Simulation summary

Pm-3m Ni3Ge(110) on Pnma Sr3GeO(100) by r2SCAN+rVV10 => minimum atom–atom distance between film and substrate 2.24 angstrom, interface dipole 2.11 eV
film of monoclinic Gd₃BiO₃(100) on rhombohedral Ba₃Nb₂O₈(011̄2) by r2SCAN+rVV10 => W_sep 1.24 J m-2, minimum atom–atom distance between film and substrate 2.27 angstrom, interface dipole 1.18 eV
film of bcc V(110) on monoclinic AlGa₃N₄(010) [wurtzite (11-20)], coincidence cell 2 by r2SCAN+rVV10 (remark: this method failed a lab check: work of separation) => W_sep 3.36 J m-2
CaGa2Sb2O7 in R32 by HSE06 hybrid DFT => computed smallest direct gap 4.53 eV, computed electronic band gap Eg with SOC included 4.25 eV
orthorhombic BaTiO₃(100)/cubic Ge(100) interface by r2SCAN+rVV10 with HSE06 band edges => valence band offset (BaTiO₃ relative to Ge) -3.21 eV, conduction band offset (BaTiO₃ relative to Ge) -0.363 eV [measured: the interface of Ge with BaTiO3: conduction band offset 0.1 eV (in size, approximate; epitaxial a-axis film on Ge with half-monolayer Sr template)]
P-3c1 Mg4Ta2O9(0001) on P21/c La2SiO5(010) by r2SCAN+rVV10 with HSE06 band edges => valence band offset (Mg₄Ta₂O₉ relative to La₂SiO₅) -0.639 eV, conduction band offset (Mg₄Ta₂O₉ relative to La₂SiO₅) -0.994 eV
Fm-3m Cu(110) on R-3c Al2O3(01-12) by r2SCAN+rVV10 => minimum atom–atom distance between film and substrate 1.97 angstrom, interface dipole 0.789 eV
Hf2Zr2Ti in Cmcm by r2SCAN meta-GGA => total magnetic moment per atom 0.00 μB per atom